Calculated properties

## Al₄Cu₅Pt in P3m1, trigonal, -3.6% biaxial strain in the (0001) plane
r2SCAN meta-GGA results
total energy per atom referenced to zero strain: 34.52 meV/atom
average in-plane normal stress (+ tensile, − compressive): -12.39 GPa

## Cs2KSnOF5 in I4mm, -1.6% uniaxial strain along [110]
CHGNet 0.3.0+D3(BJ) (machine-learned potential) results
total energy per atom referenced to zero strain: 1.007 meV/atom
uniaxial tensile stress (negative in compression): -1.018 GPa

## SnMg₄SiO₈ in P3m1, trigonal, -2% uniaxial strain along [1-100]
PET-OMAD-S (machine-learned potential) results
total energy per atom referenced to zero strain: 1.545 meV/atom
uniaxial tensile stress (negative in compression): -2.403 GPa

## AgSe₂O₅ in C2/c, monoclinic, -1.5% biaxial strain in the (001) plane
SevenNet-l3i5+D3(BJ) (machine-learned potential) results
total energy per atom referenced to zero strain: 0.955 meV/atom
average in-plane normal stress (+ tensile, − compressive): -0.667 GPa

## Au₂ZnRh₂Y₃ in Ama2, orthorhombic, +1.5% shear strain between [100] and [001]
PET-MAD-S 1.6 (machine-learned potential) results
total energy per atom referenced to zero strain: 0.630 meV/atom
σ_shear: 0.642 GPa

## Mo2AlN in P63/mmc, +1% biaxial strain in the (11-20) plane
PET-OMat-S (machine-learned potential) results
total energy per atom referenced to zero strain: 2.285 meV/atom
average in-plane normal stress (+ tensile, − compressive): 3.044 GPa

## Ag₁₀TiHf in I4/mmm, tetragonal, -0.5% uniaxial strain along [001]
MACE-MPA-0 (machine-learned potential) results
total energy per atom referenced to zero strain: 0.049 meV/atom
uniaxial tensile stress (negative in compression): -0.181 GPa

## delafossite silver aluminate in R3̄m, rhombohedral, -0.8% uniaxial strain along [1-100]
MACE-MPA-0 (machine-learned potential) results
total energy per atom referenced to zero strain: 0.569 meV/atom
uniaxial tensile stress (negative in compression): -1.982 GPa

## Ca₃GeO in Imma, orthorhombic, +2% uniaxial strain along [100], other dimensions held
r2SCAN+D3(BJ)-ATM results
total energy per atom referenced to zero strain: 3.465 meV/atom
uniaxial tensile stress (negative in compression): 2.647 GPa

## Rb₂N₂F in C2/m, monoclinic, +3.6% shear strain between [001] and [010]
PET-MAD-S 1.6 (machine-learned potential) results
total energy per atom referenced to zero strain: 1.188 meV/atom
σ_shear: 0.464 GPa

## ferroelectric orthorhombic hafnium oxide, -2.25% uniaxial strain along [001], other dimensions held
r2SCAN meta-GGA results
remark: doubtful: two programs disagree under PBEsol
total energy per atom referenced to zero strain: 7.189 meV/atom

## Al₂Mo₂Ti in P4/mbm, tetragonal, -2.4% biaxial strain in the (110) plane
PET-OMat-S (machine-learned potential) results
total energy per atom referenced to zero strain: 20.00 meV/atom
average in-plane normal stress (+ tensile, − compressive): -8.845 GPa

## scheelite calcium tungstate, -3% uniaxial strain along [001]
DFT (PBEsol) results
total energy per atom referenced to zero strain: 4.764 meV/atom
uniaxial tensile stress (negative in compression): -3.628 GPa

## Fe13Ge3 in Pm-3m, +3% uniaxial strain along [111], other dimensions held
HSE06 hybrid DFT results
remark: doubtful
total energy per atom referenced to zero strain: 5.224 meV/atom
uniaxial tensile stress (negative in compression): 4.024 GPa

## Mg2SiGeO6 in P1, -1.5% uniaxial strain along [001]
r2SCAN meta-GGA results
total energy per atom referenced to zero strain: 0.787 meV/atom
uniaxial tensile stress (negative in compression): -1.790 GPa

## Sn₃S in Pmm2, orthorhombic, +2% biaxial strain in the (001) plane
vdW-DF-cx results
total energy per atom referenced to zero strain: 6.630 meV/atom
average in-plane normal stress (+ tensile, − compressive): 1.763 GPa

## MoTaC₂ in P6̄m2, hexagonal, +2.25% shear strain between [0001] and [11-20]
PET-OMat-S (machine-learned potential) results
total energy per atom referenced to zero strain: 2.904 meV/atom
σ_shear: 3.657 GPa

## Bi4SSeTe4 in R3m, +2% uniaxial strain along [11-20]
r2SCAN+rVV10 results
total energy per atom referenced to zero strain: 2.219 meV/atom
uniaxial tensile stress (negative in compression): 1.113 GPa

## In2AlGaSe6 in P1, +2.25% uniaxial strain along [001]
r2SCAN meta-GGA results
total energy per atom referenced to zero strain: 2.238 meV/atom
uniaxial tensile stress (negative in compression): 1.210 GPa

## PrKS₂ in R3̄m, rhombohedral, +1.6% biaxial strain in the (0001) plane, other dimensions held
SevenNet-l3i5 (machine-learned potential) results
total energy per atom referenced to zero strain: 4.532 meV/atom
average in-plane normal stress (+ tensile, − compressive): 1.526 GPa

## scheelite-type lutetium orthovanadate, -3.6% biaxial strain in the (110) plane
DFT (PBEsol) results
total energy per atom referenced to zero strain: 18.76 meV/atom
average in-plane normal stress (+ tensile, − compressive): -6.651 GPa

## Co₈W₂NbTa in P3m1, trigonal, -1.5% uniaxial strain along [1-100]
PET-OMat-S (machine-learned potential) results
total energy per atom referenced to zero strain: 2.719 meV/atom
uniaxial tensile stress (negative in compression): -4.786 GPa

## cubic GaMn₃ in Fm3̄m, cubic, +3% biaxial strain in the (111) plane
r2SCAN meta-GGA results
remark: doubtful
total energy per atom referenced to zero strain: 16.72 meV/atom
average in-plane normal stress (+ tensile, − compressive): 6.343 GPa

## Co₅Ta₃ in Cmmm, orthorhombic, -3.6% uniaxial strain along [010], other dimensions held
PET-OMat-S (machine-learned potential) results
total energy per atom referenced to zero strain: 18.11 meV/atom
uniaxial tensile stress (negative in compression): -12.63 GPa

## W₄Nb₅ in I4/mmm, tetragonal, -0.5% biaxial strain in the (001) plane
MACE-MPA-0 (machine-learned potential) results
total energy per atom referenced to zero strain: 1.332 meV/atom
average in-plane normal stress (+ tensile, − compressive): -2.439 GPa

## C₄Br₄S₃ in P1̄, triclinic, -0.75% biaxial strain in the (010) plane
r2SCAN+D3(BJ)-ATM results
total energy per atom referenced to zero strain: 0.154 meV/atom
average in-plane normal stress (+ tensile, − compressive): -0.162 GPa

## GaPtLaN in P4/nmm, tetragonal, -1.2% uniaxial strain along [100]
PET-OMat-S (machine-learned potential) results
total energy per atom referenced to zero strain: 0.601 meV/atom
uniaxial tensile stress (negative in compression): -0.923 GPa

## zinc silicate-V in Imma, orthorhombic, +3% biaxial strain in the (001) plane
DFT (PBEsol) results
total energy per atom referenced to zero strain: 12.90 meV/atom
average in-plane normal stress (+ tensile, − compressive): 6.552 GPa

## rock salt tin selenide, +0.75% biaxial strain in the (111) plane
CHGNet 0.3.0 (machine-learned potential) results
total energy per atom referenced to zero strain: 0.096 meV/atom
average in-plane normal stress (+ tensile, − compressive): 0.065 GPa

## AuCoBa₂N in P4/mmm, tetragonal, +1% biaxial strain in the (001) plane, other dimensions held
PET-OMat-S (machine-learned potential) results
total energy per atom referenced to zero strain: 1.985 meV/atom
average in-plane normal stress (+ tensile, − compressive): 1.280 GPa

## elpasolite cesium sodium scandium chloride, +2% biaxial strain in the (001) plane, other dimensions held
rSCAN results
total energy per atom referenced to zero strain: 2.099 meV/atom
average in-plane normal stress (+ tensile, − compressive): 1.026 GPa

## Nb₂HfP in Cmcm, orthorhombic, +4.5% biaxial strain in the (001) plane
PET-OMat-S (machine-learned potential) results
total energy per atom referenced to zero strain: 49.54 meV/atom
average in-plane normal stress (+ tensile, − compressive): 9.340 GPa